Calculated properties

At the HSEsol level, LuNaSSe (P2/m, monoclinic) (remark: doubtful: it includes the strain energy of another functional's geometry) shows an energy of mixing from NaLuSe2 and NaLuS2 in the R-3m structure of 11.12 meV/atom.
At the HSE level, Lu$_{4}$Na$_{4}$S$_{7}$Se (R3m, rhombohedral) shows an energy of mixing from NaLuSe2 and NaLuS2 in the R-3m structure of 3.607 meV/atom.